First-principles data

Within LDA, the polar Pca2₁ phase of HfO2 with 6.25 cat.% Y and compensating vacancies on 1.56% of O sites ((111)-oriented film at -1% biaxial strain, single Hf30Y2O63 special quasirandom structure) (remark: not checked against measurements) is found to have an average low-frequency dielectric constant at constant strain of 20.6, a film k value (static, out-of-plane, fixed strain) of 21.0, a tr(ε∞)/3 of 5.09, a κ along the long axis a (static, fixed strain) of 18.4, a clamped static relative permittivity along b of 22.2 and a static dielectric tensor component ε33 at fixed strain, with 3 along the polar axis c of 21.3.
Within HSE06, As on Si's site next to P on Si's site in α-quartz SiO2 (P3221) (charge +1, spin 1/2, about C1 symmetry, nucleus: As with 4 O at 1.72 to 2.01 Å, part of the defect and with the most spin) (remark: this charge is never the stable one; the isotropic part lacks core polarization; in a test radical the isotropic part was over 25% off the all-electron value) is found to have a principal HFCC A(⁷⁵As), smallest in magnitude of 4419 MHz, an intermediate-magnitude principal value of the ⁷⁵As hyperfine tensor of 4457 MHz and an arsenic-75 hyperfine tensor eigenvalue with the largest absolute value of 4719 MHz.
the HF2⁻-induced cleavage in water of the Si-Cl bond of Si(OSiH3)3-Cl (a model cluster for SiO2 containing Cl residues) (plus 3 explicit H2O, etchant conc. 1 M, proceeding associatively) was studied in ωB97M-V/SMD//B3LYP-D4 (remark: this method missed its lab check), where its electronic energy of the entrance-channel complex relative to the separated-reactant asymptote equals -31.7 kJ/mol, its electronic energy of the Si–F bond-forming first transition state with respect to the separated reactants equals -38.5 kJ/mol, its electronic energy of the intermediate (IM, adduct) relative to the separated-reactant asymptote equals -66.6 kJ/mol, its ΔE(TS2, Si–Cl cleavage) relative to separated reactants equals -55.2 kJ/mol and its electronic energy ΔE of the product complex referenced to the free reactants equals -120.7 kJ/mol.
an isolated system of one neutral carbon atom and one neutral antimony atom (zero of energy at infinitely separated atoms, lowest electronic state obtained) was studied in scalar-relativistic PBE0 (remark: not checked against measurements), where its pair potential V(r) at r = 0.2 Å equals 5873.8 eV, its pair potential V(r) at r = 0.25 Å equals 3661.9 eV, its pair potential V(r) at r = 0.3 Å equals 2404.3 eV, its pair potential V(r) at r = 0.35 Å equals 1661.4 eV, its pair potential V(r) at r = 0.4 Å equals 1198.7 eV and its pair potential V(r) at r = 0.45 Å equals 886.2 eV.
(1,3-cyclohexadiene)(p-cymene)ruthenium adsorbed on a full inhibitor layer of acetylacetone (enol) (bound by Hacac + NH2* → C5H7O2* + NH3; 3.4 per nm²) on a-Si3N4 slab terminated by NH2 (4.3 nm⁻²) and NH (4.3 nm⁻²) (simulation cell cross-section 1.16 nm²) was studied in r2SCAN+rVV10 (remark: one patch of a glass that a learned potential made; the slab has a lower form), where its shortest hydrogen–carbon distance, from the molecule to an inhibitor equals 2.57 Å, its height of the precursor Ru atom above the topmost heavy atom of the undisturbed layer equals 2.4 Å and its q_Bader of the adsorbed molecule equals 0.00 e.
Within PBEsol, wurtzite-structure AlN containing 8.33 at.% indium and 8.33 at.% lanthanum relative to total cations (fully relaxed Al40In4La4N48 supercell, one special quasi-random structure) (remark: not checked against measurements) is found to have a lattice constant a of 3.215 Å and a lattice constant c of 5.145 Å.
the gas-phase dissociation HfCp(OH) → Hf(OH) + Cp was studied in CCSD(T)//ωB97X-D3(BJ) (remark: not checked against measurements), where its bond dissociation energy at 0 K equals 4.27 eV.
Within r2SCAN-D4//ωB97X-D3(BJ), electron attachment to an isolated Ta(NH2)3 molecule with dissociation into neutral Ta(NH2)2 and the NH2⁻ anion (remark: not checked against measurements) is found to have a thermodynamic threshold (T = 0 K) of 3.62 eV.